Simulation summary

MnS₂O₆F₂ (manganese(II) fluorosulfate) (P3̄), isolated sheet, layer count 3
functional: r²SCAN+rVV10
net magnetic moment μ: 0.45 μ_B/atom